Simulation summary

optB86b-vdW predicts that a bilayer of H-MoSeTe (Te-Mo-Se from the bottom) on H-MoSeTe (Se-Mo-Te from the bottom) in AbA BcB stacking (sites lettered from the bottom, anions in capitals) (remark: not checked against measurements; sensitive to the choice of valence shells) has a perpendicular distance between facing atomic planes of neighbouring layers of 3.551 Å.

LAK on r2SCAN geometries predicts that a Zn atom (neighbours O at 1.94, 1.94 and 2.03 Å; H at 1.76 Å; nearest metal In at 3.08 Å; 1.76 Å from the defect) at an O vacancy holding two H (charge +2; as one H on metal and a hydroxyl; the missing O was bonded to 2 In and 2 Zn; nearest metals Zn at 1.9 Å, In at 2.2 Å, In at 2.5 Å, Zn at 2.6 Å and Ga at 3.3 Å) in non-crystalline In–Ga–Zn oxide with [In]:[Ga]:[Zn] = 1:1:2 (remark: such values missed their lab check; a learned potential made the glass) has a ⁶⁷Zn quadrupolar coupling constant C_Q of -21.6 MHz and a quadrupole asymmetry parameter η of 0.69.

DFT-r2SCAN gives Mo segregated to a substitutional site at the Σ5 (310)[001] STGB in fcc Cu (one Mo atom per 0.20 nm² of boundary, pulled along its normal at 0 K with the lateral lattice held, 40-site bicrystal 3.6 Å across at its narrowest with boundaries 12 Å apart, strain counted from the clean bicrystal's length, tension positive) a σn at ε = 18% of 20.2 GPa and a σn at ε = 21% of 21.3 GPa.

r2SCAN+rVV10 predicts that the reaction NH3(g) + C2H5* → NH2* + C2H6(g) (exchange with a surface group; the molecule's H atom bonds to the surface group's C atom, and the rest of the molecule stays on the surface) at a surface Ga atom on otherwise H-terminated GaN(0001) (H on three top atoms in four, a neighbouring Ga bears H, 1.05 nm² cell) (remark: not checked against measurements) has a reaction energy ΔE, separated reactants → adsorbed products (before desorption) of -0.72 eV and an energy required to desorb the gaseous product of 0.06 eV.

r2SCAN+rVV10 gives the etch step *Zr + *OH + HF(g) + NH3(g) → *Zr-F + H2O(g) + NH3(g) (HF turning OH into H2O, with NH3 as the proton's relay) on hydroxylated monoclinic ZrO₂ (1̄11) surface with terminal OH, bridging OH and H₂O at 2.3, 2.3 and 2.3 nm⁻² (1.33 nm² cell) (remark: not checked against measurements; the product is barely a minimum) an energy of the adsorbed products relative to the separated reactants of -2.15 eV.

rev-vdW-DF2 gives the reaction Al(CH3CH(CH2)CH3)(Me-amd)* → Al(CH3CH(CH2)CH3)* + Me-amd* on Al/Cu-terminated η2-CuAl(001) (axes b < c < a) (Me-amd: N,N'-dimethylacetamidinate) (remark: a much lower path may exist) a r(Al···N) of the scissile bond in the transition structure of 2.63 Å, a magnitude of the imaginary vibrational wavenumber at the saddle point, slab kept rigid of 56 cm⁻¹, a net Bader charge of the adsorbate at the transition state of -0.41 e and a ZPE difference between transition state and initial state of 0.00 eV.

LAK on r2SCAN geometries gives a Ga atom (with a share of the trapped electrons; neighbours O at 1.90, 1.90, 1.93 and 1.95 Å; nearest metal In at 2.96 Å; 1.85 Å from the defect) at an O vacancy (charge 0; the missing O was bonded to 3 In and 1 Ga; nearest metals In at 1.7 Å, Ga at 1.8 Å, In at 2.2 Å, In at 2.6 Å and Ga at 3.0 Å) in amorphous In-Ga oxide (In:Ga = 1:1) (remark: such values missed their lab check; a learned potential made the glass) a C_Q (e²qQ/h) of ⁷¹Ga of -8.8 MHz and a quadrupole asymmetry parameter η of 0.77.

r2SCAN+rVV10 on rev-vdW-DF2 geometries predicts that an ordered monolayer of the carboxylic acid C13H26O2 (R-COOH → RCOO* + H*, R = dodecyl, H* on a surface anion) on clean wurtzite ZnO(101̄0) (4.47 molecules per nm², 3 per cell) (remark: not checked against measurements) has an energy of reaction per attached molecule starting from the unfunctionalised substrate and the gas (negative if downhill) of -3.06 eV.

DD-PBE0 on HSE06 geometries gives vanadium (V, which isn't a vacancy) on Ti's site in tetragonal SrTiO3 (space group I4/mcm) (charge 0, spin 1/2, about C1 symmetry, nucleus: Ti with 6 O at 1.87 to 2.05 Å, 3.87 Å from the atom with the most spin, mean of 2 alike) (remark: not checked against measurements; some of the distortion may be the host's own) a quadrupole coupling constant eQV_zz/h for titanium-47 of 3.80 MHz.

ωB97M-V/SMD//B3LYP-D4 predicts that the second transition state in the aqueous oxidation of the Si-Ge bond of SiH(GeH3)2-GeH3 (a cluster model of SiGe) by ClO⁻ (3 further explicit waters, etchant at 1 mol/L, multistep oxidation; at this point: Ge-O forms, Si-Ge breaks and O-Cl breaks) has a Si-Ge Wiberg bond order (bond to the leaving group) of 0.79, a central Si atomic charge (IAO) of 0.48 e and a charge of the departing Ge atom in the intrinsic atomic orbital basis of 0.18 e.

HISS gives a near-interface V_Si in the Si(001)/SiO₂ system, interface model 3 (4.9 Å into the Si from interface 1, at a site bonded to 4 Si) (remark: one site in one model; a nearby site is lower; a lower state of another sort isn't counted; the same calculation in HSE06 missed its lab check) an Et − Ev (-1/-2), Si of 1.16 eV.

DFT-PBEsol gives the band of the Hf-H stretch of HfH bonded to four O (one mode per cell) at the reacting site after the step O-Hf(OMe)3* → O-HfH(OMe)2* + H2C=O (earlier: Hf(OMe)4 monomer binds at O-H and loses OMe as MeOH) on (101)-oriented alpha-cristobalite SiO₂ with 4.9 Q3 Si-OH surface sites per nm² (1.6 nm² cell) (remark: another conformer than in r2SCAN+rVV10; the product may have lower forms) an average length of the stretching bonds of 1.843 Å.

PBEsol on rescaled r2SCAN geometries gives decohesion between adjacent (100) planes in cubic calcium difluoride (space group Fm3̄m) (fluorite-type structure, a cut that shares one atomic plane's atoms between the two sides, with F outermost on both sides) (remark: not checked against measurements; this cut was chosen for its relaxed work, and a flat one may break fewer bonds) an unrelaxed work of separation (both surfaces combined) of 2.47 J m⁻² and a peak cohesive stress in unrelaxed cleavage, approximated by the stress at r2SCAN's peak-stress opening of 17.8 GPa.

DFT-HSE06 predicts that a Ni_Ga center in cubic gallium(III) phosphide (net spin 2 μB at charge -1 and 1 μB at charge -2) (remark: such values missed their lab check) has a Franck–Condon shift dFC in charge state -1, from the geometry of charge state -2 of 0.17 eV, a Huang–Rhys factor S for relaxation in charge state -1 from the geometry of charge state -2 of 8.5, an effective mode energy in charge state -1, one-dimensional -1/-2 configuration coordinate of 19 meV, a Franck–Condon shift dFC in charge state -2, from the geometry of charge state -1 of 0.16 eV, a Huang–Rhys factor S for relaxation in charge state -2 from the geometry of charge state -1 of 8.1 and an effective mode energy in charge state -2, one-dimensional -1/-2 configuration coordinate of 18 meV.

r2SCAN with semicore states gives an O atom (bonded to 1 In and 2 Ga at 1.83 to 2.23 Å) in amorphous In-Ga-Zn oxide (In:Ga:Zn = 2:1:3) (defect-free, quenched sample 4) (remark: such values missed their lab check; a learned potential made the glass) a ¹⁷O quadrupolar coupling constant C_Q of 3.99 MHz.

DD-RSH-CAM gives a Na_Al center in monoclinic Al₇BN₈ (space group Cm) (an ordered alloy, on the 4b site with 4 N neighbours at a mean 1.90 Å) a transition level ε(-/+) measured from the VBM of 2.27 eV and a transition level ε(-/+) measured down from the CBM of 3.63 eV.

DD-r2SCAN gives the (Bi_Si + Bi_Si) complex in diamond cubic elemental silicon (net spin 1 μB at charge +1 and 0 μB at charge 0) (remark: one charge is never the lowest (negative U); it has rearranged away from the named sites; the pair isn't bound at some charges) a mass-weighted structural difference ΔQ = (Σ mi ΔR_i²)^½ between charge states +1 and 0 of 13.42 amu^½ Å and a max. atomic displacement, +1/0 of 0.77 Å.

r2SCAN+rVV10 gives Sc-doped antipolar orthorhombic Pbca ZrO₂ with 12.5% Sc on the cation sites and 3.12% charge-compensating O vacancies on the O sites (clamped to the polar phase's (111) plane at +2% biaxial strain, in its own lowest orientation, one quasi-random Zr28Sc4O62 cell) (remark: not checked against measurements) a relative energy ΔE (vs. monoclinic film) of -14.0 meV per formula unit.

TASK on r2SCAN geometries gives diamond (Fd-3m) with B on 3.12% of the C sites (5.5×10²¹ cm⁻³) (periodic array of neutral dopants, at the undoped r2SCAN lattice, no spin-orbit coupling) (remark: not checked against measurements; the Fermi level is uncertain) an εv − εF of 0.849 eV and an energy difference between the conduction band edge and the Fermi level (Ec − EF) of 5.016 eV.

r2SCAN on HSE06 geometries predicts that the (Ge_Al + Zr_Al) complex in sapphire (aluminium oxide) (charge +1, spin 1/2, about C3 symmetry, nucleus: Al with 6 O at 1.82 to 2.03 Å, 3.76 Å from the atom with the most spin, mean of 3 alike) (remark: this charge is never the stable one; the isotropic part lacks core polarization) has an isotropic ²⁷Al HFCC of 8.14 MHz and a ²⁷Al anisotropic hyperfine constant b (A∥ = a + 2b) of 0.93 MHz.

LAK on r2SCAN geometries predicts that an O atom (bonded to 2 In, 1 Ga and 1 Zn; 3.46 Å from the defect) at an O vacancy holding one H (charge -1; as H on metal; the missing O was bonded to 1 In, 1 Ga and 1 Zn; nearest metals Ga at 1.5 Å, Zn at 1.7 Å, In at 2.3 Å, Zn at 3.0 Å and Zn at 3.3 Å) in a-InGaZnO₄ at a low density of 5.24 g/cm³ (remark: such values missed their lab check; a learned potential made the glass; it may ionize in a larger cell; metals trap two of the electrons, and in HSE06 such forms are almost never as stable as charge +1; the sign means little, as η is near 1) has a ¹⁷O quadrupolar coupling constant C_Q of -2.02 MHz.

LC-ωPBE-D3(BJ)/SMD//B3LYP-D4 gives the aqueous reaction HF + Ga(OH)2(NHGaF2(H2O))(H2O) → Ga(OH)2(NH2)(H2O) + GaF3(H2O) (undissociated molecules at 1 mol/L in pure water, no explicit solvent) (remark: checked against only a few measurements; the continuum hydrates HF too weakly) a G(products) − G(reactants) at 25 °C of -32.1 kJ/mol.

harmonic transition-state theory on optB88-vdW//rev-vdW-DF2 gives RuCl(CO)₃* dissociation into RuCl(CO)₂* and CO* on Ru(0001) (remark: the same calculation in rev-vdW-DF2 missed its lab check on barriers; a ligand is bound by another atom than usual; an earlier saddle may be higher) a log10 k_fwd (s⁻¹) at 200 °C of 8.7, a log10 k_fwd (s⁻¹) at 300 °C of 9.7 and a log10 k_fwd (s⁻¹) at 400 °C of 10.4.

DLPNO-CCSD(T)/CBS//B3LYP-D4 plus ωB97M-V/SMD solvation predicts that the aqueous cleavage of the Si-Br bond of Si(SiH3)3-Br (a cluster model of silicon after a halogen's etch) by water (1 further explicit water, in pure water, associative path) (remark: this method missed its lab check) has a Gibbs free energy of association of the separated reactants into the reactant complex at 25 °C of 28.7 kJ/mol, a Gibbs free energy change at 25 °C from the separated reactants to transition state 1 (Si-O bond-forming step) of 32.2 kJ/mol, a Gibbs energy of the addition intermediate at 25 °C measured from the isolated reactants of 33.7 kJ/mol and a Gibbs free energy change from the separated reactants to the product complex at 25 °C of 37.9 kJ/mol.